SOGGA run on Al3In4P6Sb [R3m, rhombohedral] finished: calculated energy gap = 0.4 eV
r2SCANh run on GaKCs2F6 [Fm-3m, cubic], ε_[001] = +3%, uniaxial finished: calculated energy gap = 8.1 eV
HSE06 run on TiSrAs2O8 [C2/c, monoclinic], at the lattice parameters of SrTiP2O8 finished: calculated energy gap = 4.5 eV
PBE0 run on Ga2In2Te3S3 [Cm, monoclinic] finished: calculated energy gap = 1.6 eV